Computed values

[DFT (r2SCAN)] Na3AgAu2C6 (C2/m): isotropic aggregate V_S = 2.168 km s⁻¹, Debye temperature from elastic constants = 274.2 K
[DFT-PBEsol] Co₃Fe₄ (#139): isotropic aggregate V_S = 3.408 km s⁻¹, Debye temperature from elastic constants = 509.6 K
[DFT-PBEsol] NiPt₂Cs₂Se₄ (#69): isotropic aggregate V_S = 1.113 km s⁻¹, Debye temperature from elastic constants = 122.2 K
[SevenNet-0 (machine-learned potential)] K₃Cs₃TeS₂Se₃ (#146): isotropic aggregate V_S = 1.365 km s⁻¹, Debye temperature from elastic constants = 132.2 K
[DFT-PBEsol] Pb₂BaBr₃I₃ (#174): isotropic aggregate V_S = 1.498 km s⁻¹, Debye temperature from elastic constants = 156.5 K
[DFT-PBEsol] MnZrGe (#139): isotropic aggregate V_S = 3.372 km s⁻¹, Debye temperature from elastic constants = 444.3 K
[MACE-MPA-0 (machine-learned potential)] Ni₆MgAsP₃ (#38): isotropic aggregate V_S = 2.567 km s⁻¹, Debye temperature from elastic constants = 372.9 K
[PET-OMat-S (machine-learned potential)] Ga₃V₄Ta₄Ge (#10): isotropic aggregate V_S = 2.860 km s⁻¹, Debye temperature from elastic constants = 381.9 K
[PET-MAD-S 1.6 (machine-learned potential)] LuLiSeS (#1): isotropic aggregate V_S = 2.360 km s⁻¹, Debye temperature from elastic constants = 283.5 K
[PET-OMat-S (machine-learned potential)] Co₃AlMo₂Ti₆ (#65): isotropic aggregate V_S = 2.893 km s⁻¹, Debye temperature from elastic constants = 396.0 K
[PET-OMat-S (machine-learned potential)] Pt₂CoNi₃ (#6): isotropic aggregate V_S = 2.527 km s⁻¹, Debye temperature from elastic constants = 361.6 K
[PET-OMat-S (machine-learned potential)] TaNbNi10 (P-1): isotropic aggregate V_S = 2.821 km s⁻¹, Debye temperature from elastic constants = 413.0 K